Simulation summary

Task: estimate the r2SCAN on r2SCAN+rVV10 geometries result for an N atom (in C8H20N2Si; bonded to H, C and Si, and to Ru of the surface) of reacted SiH2(NHtBu)2 (split into C8H20N2Si (on O and Ru) and 2 × H (on Ru)) on Ru(0001), with a quarter layer of O in hcp hollows (2×2) (coverage 0.57 per nm²) (remark: other products may be lower).
Answer: initial-state Bader charge of N (no core hole) -1.42 e, Bader atomic charge q(N) in the core-hole final state, hole charge counted -1.34 e and extra electrons in the adsorbate's Bader volumes with the core hole relative to the ground state (overestimate of charge transfer) 0.59

Q: What does DFT (r2SCAN) give for a Sc-for-Ga substitution in gallium mononitride (GaN) (charge 0, atom: N with 3 Ga at 1.93 to 1.94 Å and 1 Sc at 2.06 Å, 2.1 Å from the defect)?
A: The ground-state partial charge on nitrogen from Bader analysis is -1.67 e and the change in N Bader charge relative to the perfect crystal is -0.06 e.